First-principles data

Q: What does ωB97M-V//ωB97X-D3(BJ) give for the gas-phase dissociation tBuCHO⁺ → (CH3)3CCO + H⁺ (parent molecule: 2,2-dimethylpropanal) (remark: not checked against measurements)?
A: The dissociation energy at 0 K is 7.86 eV.

Q: What does ωB97M-V//ωB97X-D3(BJ) give for the gas-phase dissociation SiMe(OMe)3⁺ → SiMe(OMe)2 + OCH3⁺ (rearranged) (remark: not checked against measurements)?
A: The dissociation energy at 0 K is 2.95 eV.

Q: What does ωB97M-V//ωB97X-D3(BJ) give for the gas-phase dissociation AsH(vinyl)⁺ → As(vinyl) + H⁺ (remark: not checked against measurements)?
A: The dissociation energy at 0 K is 8.29 eV.

Q: What does ωB97M-V//ωB97X-D3(BJ) give for the gas-phase dissociation Hacac⁺ → CH3C(CH)OH + CH3CO⁺ (parent molecule: acetylacetone (enol)) (remark: not checked against measurements)?
A: The dissociation energy at 0 K is 2.97 eV.

Q: What does ωB97M-V//ωB97X-D3(BJ) give for the dissociation of rearranged YH2(NH2)⁺ into YH(NH2) and H⁺ in the gas phase (remark: not checked against measurements)?
A: The dissociation energy at 0 K is 9.67 eV.

Task: estimate the ωB97M-V//ωB97X-D3(BJ) result for the gas-phase dissociation W(tBu)Cl5⁻ → WCl5⁻ + tBu (remark: not checked against measurements; far from the other functionals).
Answer: dissociation energy at 0 K 0.83 eV

Q: What does ωB97M-V//ωB97X-D3(BJ) give for the gas-phase dissociation MnCp⁺ → Mn + Cp⁺ (remark: not checked against measurements; unsure, as CCSD(T) disagrees)?
A: The dissociation energy at 0 K is 3.90 eV.

Q: What does ωB97M-V//ωB97X-D3(BJ) give for the gas-phase dissociation SiH2(CF3)⁻ → SiH(CF3)⁻ + H (remark: not checked against measurements)?
A: The dissociation energy at 0 K is 3.35 eV.